tetragonal NbPd$_{2}$ (I4/mmm)
functional: TM
DOS within ~0.2 eV of E$_{F}$: 0.716 states/eV per atom
average band velocity magnitude at E$_{F}$: 3.272 10⁵ m/s

monoclinic rhodium aluminide (RhAl) (P2/m)
functional: r²SCAN
DOS within ~0.2 eV of E$_{F}$: 0.539 states/eV per atom
ħω_p (directional average): 4.843 eV
direction-averaged ρλ: 11.32 10⁻¹⁶ Ω m²